DFT results

Mn2AlGaN [P4/mmm]
functional: PBEsol
formation energy from the elements: -0.23 eV/atom

CoCu₇ [Fm3̄m]
functional: MS1
remark: not the ground state; doubtful
formation energy from the elements: 0.01 eV/atom

RbNaRhF₆ [P312]
functional: r2SCAN
formation energy from the elements: -2.39 eV/atom

Na₃AuS₂ [R32]
functional: LDA
formation energy from the elements: -0.72 eV/atom

BaCaMn₈As₄ [P2/m]
functional: r2SCAN
remark: doubtful: the cells may be in different spin or electronic states, so their differences needn't come from the stated change
formation energy from the elements: -0.45 eV/atom

CrRh2 [I4/mmm]
functional: TM
formation energy from the elements: -0.05 eV/atom

HfTi₃O₈ [R3̄m]
functional: r2SCAN
formation energy from the elements: -3.20 eV/atom

MnFe₅Al₄ [P4/mmm]
functional: PBEsol
formation energy from the elements: -0.28 eV/atom